r²SCAN+U+rVV10 run on Ni(NH3)2C2O4 (C2/c) finished: elastic constant (C44) = 13.7 GPa, elastic constant (C55) = 12.7 GPa, elastic constant (C66) = 6.7 GPa, elastic constant (C15) = 6.4 GPa, elastic constant (C25) = -9.6 GPa, elastic constant (C35) = -4.8 GPa